## hydroxylated anatase TiO2(001), with 4.7 terminal OH per nm², surface Ti atom (bonded to 6 O; 1.5 Å below the adsorbate-free surface's top heavy atom) beside intact adsorbed Si(nPr)Cl3, coverage 0.78 per nm²
r2SCAN ΔSCF on r2SCAN+rVV10 geometries results
remark: its lab check passed, but had no case like this; the real surface's full reconstruction is left out; less sure, as electrons probably drifted into a level that the hole pulls down; less sure for a transition metal in a compound
ΔEB(Ti 2p3/2) relative to the substrate line: -0.17 eV
final-state term of ΔEB(Ti 2p3/2) relative to the substrate peak: 0.24 eV

## Q³ α-cristobalite SiO2(101) surface (4.9 SiOH nm⁻²), band of the Si-O stretch of OH bonded to Si (mixed with the motion of the slab's own bonds; 3 modes per cell) at the reacting site after the step O-H* + SiMe3(NMe2) → O-SiMe3* + HNMe2, 1.6 nm² surface cell
HSE06-D3(BJ) results
remark: such values missed their lab check in r2SCAN+rVV10; the product may have lower forms
intensity-weighted average harmonic wavenumber: 974 cm-1

## MgZnO2, Pmc2₁ phase, with 12.5% of Mg replaced by Zr (2.6 × 10^21 cm^-3), ordered alloy, neutral dopant supercell, cell not relaxed after doping (undoped r2SCAN lattice), m site, no spin-orbit
TASK on r2SCAN geometries results
remark: not checked against measurements; the host is distorted throughout the cell; another form is close in energy, and other methods may prefer it
doping-induced shift of the lowest VBM-derived level: -0.472 eV
spectral weight of the lowest sublevel of the split valence band edge: 31 %
dopant-induced energy shift of the second-lowest-lying state split from the valence-band edge: -0.020 eV
spectral weight carried by the second-lowest component of the split valence band maximum: 42 %

## supported Cu_6 cluster on bare m-WO3(001), lowest-energy non-flat-lying structure
r2SCAN+rVV10 results
minimum Cu–Cu distance within the cluster: 2.24 Å
d_min(O_surf): 1.86 Å
sum of the Bader charges of the cluster atoms: 1.70 e
Hirshfeld net spin population N↑ − N↓ of the cluster: 0.0 Bohr magnetons
adhesion energy of the cluster to the support, without cluster relaxation energy (positive = attractive): 7.54 eV

## In-Ga-O in the amorphous phase (In:Ga at. ratio 1:5), Ga atom (bonded to 5 O; 3.28 Å from the defect) at interstitial H (charge -1; as H on metal; nearest metals Ga at 1.5 Å, Ga at 2.3 Å, Ga at 2.9 Å, Ga at 3.3 Å and In at 3.4 Å)
LAK on r2SCAN geometries results
remark: such values missed their lab check; a learned potential made the glass; usually not the lowest form at this charge
⁷¹Ga QCC (C_Q): -20.0 MHz

## NH2NH adsorbed on Rh(211) precovered with 1.7 (EtCp) per nm², 1.78 nm² cell
r2SCAN+rVV10//rev-vdW-DF2 results
remark: the same calculation in rev-vdW-DF2 missed its lab check on clean surfaces; the slab's lower magnetic state isn't used
ΔEf [NH3(g)/H2(g) reference]: 0.60 eV

## gaseous AlCl(OSiH3), name: chloro(siloxo)aluminium
G0W0@ωB97X-D3(BJ)//ωB97X-D3(BJ) results
remark: not checked against measurements
electron binding energy of occupied level 7, numbered downward from the highest with degenerate levels taken together: 14.2 eV
electron binding energy of occupied level 8, numbered downward from the highest with degenerate levels taken together: 15.7 eV
electron binding energy of occupied level 9, numbered downward from the highest with degenerate levels taken together: 18.8 eV
electron binding energy of occupied level 10, numbered downward from the highest with degenerate levels taken together: 24.9 eV
electron binding energy of occupied level 11, numbered downward from the highest with degenerate levels taken together: 30.4 eV

## reaction of HF with SiF3–OSi(OH)3 (model compound for SiO2) that cleaves the Si–O linkage in aqueous solution, 1 extra explicit H2O, 1 M etchant, associative mechanism
DLPNO-CCSD(T)/CBS//B3LYP-D4 plus ωB97M-V/SMD solvation results
remark: this method missed its lab check; rough, as its top isn't a saddle
maximum Gibbs energy rise from the reactants or any minimum to a later transition state at 25 °C: 43.2 kJ mol⁻¹
log10 of the pseudo-first-order Eyring rate constant per bond in s⁻¹ at 25 °C and 1 mol/L etchant: 5.2

## clean InAs(001)-β2(2×4), reaction GaCl3(g) → GaCl2* + Cl* (dissociative adsorption; GaCl2 goes to the As atom and Cl to the In atom) at a threefold atom at the trench's edge and the dimer atom that it bears (bare In and bare As), 2.96 nm² supercell
RPBE//r2SCAN+rVV10 results
remark: r2SCAN+rVV10 missed its lab check on barriers; a lower path may exist
activation barrier relative to the adsorbed state: 0.63 eV
apparent barrier referenced to separated reactants: -0.12 eV
reverse reaction barrier: 0.06 eV

## zinc-blende AsGa in F-43m, complex of S substituting for As and the H interstitial (S(As)–H(i)), charge 0, C3v symmetry, local vibrational mode: the 2nd highest of 4, a bend or wag of H across its bond to Ga, 2-fold degenerate
RPBE at r2SCAN's lattice results
harmonic mode frequency ω (64-site supercell, Brillouin zone sampled at one point): 760 cm-1

## thermal ALD of ZrSi2 on Si-terminated ZrSi2(021) (axes c < a < b) from ZrCpCl3, then Si2H6, doses: 10 Pa for 2 s then 100 Pa for 10 s, with 5 s purges
a mean-field microkinetic model on rev-vdW-DF2 (worse than guessing on published processes) results
remark: this model missed its lab check; the model has no sink for the precursor's carbon, so any that stays limits growth; no growth of ZrSi2, with solid SiC favoured; that may be false, as this functional puts deposition too far uphill
net Si deposition per ALD cycle at 400 °C: 0.00 atoms/nm²
net Zr deposition per ALD cycle at 400 °C: 0.00 atoms/nm²

## monoclinic O2Zr, complex of N substituting for O and Si substituting for Zr (N(O)–Si(Zr)), charge 0, spin 1/2, on the O site with 4 Zr at a mean 2.21 Å, about C1 symmetry, nucleus: O with 3 Zr at 2.05 to 2.15 Å, 3.24 Å from the atom with the most spin
hybrid DFT (HSE06) results
remark: this charge is never the stable one
smallest-magnitude principal value of the ¹⁷O hyperfine tensor: -0.27 MHz
principal component of A(¹⁷O) with the second-largest magnitude: -0.31 MHz
oxygen-17 hyperfine interaction tensor eigenvalue farthest from zero: -5.71 MHz
core contribution to the ¹⁷O Fermi contact term: 1.30 MHz